{"compound": "Lu-Zr-Co compound LuZrCo4", "space_group": "F-43m", "method": "r2SCAN", "formation energy [eV/atom]": -0.20}
{"compound": "Hf3N4", "space_group": "Cmcm", "system": "(001) surface", "method": "r2SCAN", "IP [eV]": 5.57}
{"compound": "α-KrF2", "method": "r2SCAN+rVV10", "bulk modulus B_0 [GPa]": 18}
{"compound": "Zn4In2As3I5", "space_group": "Cmm2", "method": "HSE06", "m*_DOS,h (HSE06) [m_0]": 1.04, "HSE06 electron DOS mass [m_0]": 0.19, "p-type Fermi surface complexity factor calculated with the HSE06 hybrid functional": 1.8, "smallest principal hole effective mass (HSE06) [m_0]": 0.27, "m_h* in the heaviest direction (HSE06) [m_0]": 4.98, "minimum vertical separation between the two highest valence bands near the VBM (HSE06) [eV]": 0.27}